orthorhombic Be3WN4 [Pmn21, orthorhombic], temperature: 300 / Boltzmann equation in PET-MAD, on a structure that the potential relaxed and DFT didn't / fractional contribution of the wave-like channel to κ_ph at T = 300 K from the BTE using a machine-learning potential (MLP) 0.70 % / proportion of heat-carrying phonon scattering due to 4-phonon interactions at 300 K (Peierls-Boltzmann equation, machine-learning force field) 2.5 % / phonon mean free path at 50% cumulative lattice thermal conductivity at 300 K (BTE, machine-learning potential) 127.5 nm / a-axis lattice thermal conductivity at 300 K (BTE, machine-learned potential) 38.61 W m⁻¹ K⁻¹ / lattice thermal conductivity along the b axis at 300 K from the Boltzmann transport equation with a machine-learning potential 30.96 W m⁻¹ K⁻¹ / lattice contribution to the c-axis thermal conductivity at 300 K from Boltzmann transport theory with a machine learning potential (MLP) 33.48 W m⁻¹ K⁻¹
Sc2Zr3Te6 [P-31m] / r2SCAN+rVV10 / calculated energy gap 0.00 eV
orthorhombic SrZnO2 [Pnma, orthorhombic] / r²SCAN / enthalpy of formation -2.33 eV per atom
ZrSn2O6 [Cmmm], temperature: 300 / r²SCAN / c-axis lattice thermal conductivity at 300 K from the Boltzmann transport equation with r2SCAN 32.67 W m⁻¹ K⁻¹
layered LiTiO2 [R-3m, rhombohedral] / r²SCAN / smallest principal value of ħω_p 0.08 eV / second-highest principal plasma energy divided by the highest 1 / solar absorptance of a flat surface 62 % / light transmittance τ_v of a layer of thickness 10 nm under daylight illumination 97 % / −Re(ε)/Im(ε) at a wavelength of 633 nm 0.00 / reflectivity at 633 nm 35 %
TlSe-type InGaSe2, spin polarisation off / r²SCAN / cell volume per atom 25.8 Å^3/atom
rhombohedral Sc3BN [R-3m, rhombohedral] / r²SCAN / magnetic moment 0.00 Bohr magnetons per atom
orthorhombic Rb6In3As5 [Cmce, orthorhombic] / r2SCAN+rVV10 / magnetic moment 0.00 Bohr magnetons per atom
hexagonal Ho3Zr2Al4 [P63/mcm, hexagonal] / r²SCAN / mass density 6.43 g cm⁻³ / decomposition energy (negative if stable) 117 meV atom⁻¹ / density of states at the Fermi energy 0.53 per eV per atom
monoclinic Pb3W2O9 [C2, monoclinic] / r2SCANh, of the electrons alone, at long wavelengths / Δn 0.083 / index of refraction 2.251
orthorhombic Li2Al2GeP4 [I222, orthorhombic] / r²SCAN / mass density 2.57 g cm⁻³ / E_coh per atom 3.63 eV per atom
trigonal GaB4N5 [P3, trigonal] / r²SCAN / magnetic moment 0.00 Bohr magnetons per atom
calcium-ferrite-type CaCo2O4, temperature: 300 / Boltzmann equation in PET-MAD, on a structure that the potential relaxed and DFT didn't / mean phonon thermal conductivity κ_ph at 300 K from the Peierls-Boltzmann equation with a learned interatomic potential 28.12 W m⁻¹ K⁻¹ / phonon thermal conductivity in the direction of highest conductivity at 300 K from Boltzmann transport calculations with an ML potential 47.51 W m⁻¹ K⁻¹ / smallest principal value of the MLIP-based BTE lattice thermal conductivity tensor at 300 K 17.03 W m⁻¹ K⁻¹ / ratio of κ_L along the most conductive direction to that along the least conductive at 300 K (Boltzmann transport, ML interatomic potential) 2.79 / direction-averaged LTC in the isotopically pure limit at 300 K (MLP-based phonon BTE) 28.43 W m⁻¹ K⁻¹ / phonon ⟨Γ/ω⟩ at 300 K (MLIP, BTE) 0.60 %
CoSbS [Pbca], temperature: 900, bands: hse06, carriers: electrons, doping: 19 / perturbation theory (r2SCAN) / ion-clamped dielectric constant passed to AMSET 21.0
monoclinic Sr2AgCu2V3O12 [C2/c, monoclinic] / r2SCAN+U / cell volume per atom 12.8 Å^3/atom
BaCoTeO6 [P312] / Boltzmann equation in r2SCAN+U (remark: without scattering by spins) / κ_lat along the lowest-conductivity axis (T = 300 K, BTE, r²SCAN+U) 4.32 W m⁻¹ K⁻¹ / mean phonon thermal conductivity κ_ph at 300 K calculated using r2SCAN with a Hubbard U correction 6.54 W m⁻¹ K⁻¹